crystal & space group & method & remark & result \\
\hline
Mn$_{4}$HfB$_{2}$ & Cmmm & r²SCAN & - & C44 133 GPa; C55 147 GPa; C66 169 GPa \\
RuMoV$_{6}$ & P4/mmm & r²SCAN & - & C11 299 GPa; C12 224 GPa; C13 157 GPa; C33 361 GPa; C44 41.1 GPa; C66 105 GPa \\
chalcopyrite NaPN$_{2}$ & I$\bar{4}$2d & r²SCAN & - & C11 311 GPa; C12 42.2 GPa; C13 105 GPa; C33 175 GPa; C44 125 GPa; C66 71.7 GPa \\
příbramite (CuSbSe2) & Pnma & r2SCAN+rVV10 & - & C11 94.7 GPa; C12 24.8 GPa; C13 28.1 GPa; C22 92.6 GPa; C23 39.4 GPa; C33 71.6 GPa \\
SnRhMgSc & F$\bar{4}$3m & r²SCAN & - & C11 128 GPa; C12 105 GPa; C44 78.4 GPa \\
Co$_{3}$(PO$_{4}$)$_{2}$·H$_{2}$O & P2$_{1}$/c & r2SCAN+U & - & C46 1.8 GPa \\
coesite (silica) & - & r²SCAN & - & C44 52.3 GPa; C55 73.4 GPa; C66 64.8 GPa; C15 35.8 GPa; C25 -10.5 GPa; C35 34.6 GPa \\
AgLiF$_{5}$ & I$\bar{4}$ & r²SCAN & - & C11 39.6 GPa; C12 18.9 GPa; C13 13.8 GPa; C33 174 GPa; C44 11.1 GPa; C66 8.0 GPa \\
AsP & C2/m & r2SCAN+rVV10 & - & C44 68.9 GPa; C55 63.1 GPa; C66 35.0 GPa; C15 -36.5 GPa; C25 21.1 GPa; C35 -24.2 GPa \\
Pd$_{7}$Sc$_{4}$Ge$_{6}$ & Im$\bar{3}$m & r²SCAN & - & C11 198 GPa; C12 101 GPa; C44 58.3 GPa \\
HgPb$_{2}$O$_{2}$Cl$_{2}$ & C2/m & r2SCAN+rVV10 & - & C44 23.2 GPa; C55 9.3 GPa; C66 12.6 GPa; C15 5.9 GPa; C25 0.4 GPa; C35 0.7 GPa \\
Fe$_{3}$NbV$_{2}$P$_{6}$O$_{24}$ & R3 & r2SCAN+U & - & C11 237 GPa; C12 112 GPa; C13 92.3 GPa; C33 185 GPa; C44 64.3 GPa; C14 1.1 GPa \\
Sn$_{5}$Rh$_{6}$B$_{2}$ & P$\bar{6}$2m & r²SCAN & - & C11 265 GPa; C12 113 GPa; C13 94.9 GPa; C33 352 GPa; C44 58.7 GPa \\
Zn$_{3}$AgSc$_{4}$ & R$\bar{3}$m & r²SCAN & - & C11 158 GPa; C12 52.9 GPa; C13 39.9 GPa; C33 172 GPa; C44 38.8 GPa; C14 -19.7 GPa \\
Bi$_{3}$Y$_{6}$SbTe$_{2}$ & C2/m & r2SCAN+rVV10 & - & C46 -10.0 GPa \\
Sb$_{4}$O$_{6}$I & C2/m & r2SCAN+rVV10 & elastically unstable & C11 58.0 GPa; C12 10.1 GPa; C13 16.1 GPa; C22 153 GPa; C23 11.5 GPa; C33 45.4 GPa \\
Zn$_{2}$CuLa & Cmcm & r²SCAN & - & C44 18.8 GPa; C55 52.4 GPa; C66 21.9 GPa \\
AlFe$_{5}$V$_{4}$ & P4/mmm & r²SCAN & - & C11 217 GPa; C12 41.9 GPa; C13 52.9 GPa; C33 282 GPa; C44 107 GPa; C66 117 GPa \\
HoGa3 & P63/mmc & r²SCAN & - & C11 140 GPa; C12 44.9 GPa; C13 45.6 GPa; C33 156 GPa; C44 61.9 GPa \\
ScMnSe$_{3}$ & R$\bar{3}$ & r²SCAN & - & C15 7.0 GPa \\
EuKP$_{4}$O$_{12}$ & P2$_{1}$ & r²SCAN & - & C46 -3.5 GPa \\
VNb$_{2}$Te$_{4}$ & C2/m & r²SCAN & - & C11 116 GPa; C12 32.8 GPa; C13 26.0 GPa; C22 121 GPa; C23 44.4 GPa; C33 154 GPa \\
W$_{2}$Y$_{2}$O$_{7}$ & C2/m & r2SCAN+U & - & C44 98.1 GPa; C55 89.5 GPa; C66 99.3 GPa; C15 9.0 GPa; C25 -5.0 GPa; C35 9.3 GPa \\
MoCrTe$_{4}$ & P1 & r2SCAN+rVV10 & - & C44 19.3 GPa; C55 21.0 GPa; C66 13.8 GPa; C14 -3.3 GPa; C15 5.2 GPa; C16 -5.8 GPa \\